First-principles data

At the HSE06 + spin-orbit coupling level, the AlSb0.125As0.875–AlAs heterointerface (substrate: AlAs(001)) shows an electron barrier from the first layer into the second of 0.0488 eV, a hole barrier from the first layer into the second of 0.297 eV, a calculated first layer's gap of 1.65 eV and a calculated second layer's gap of 1.99 eV.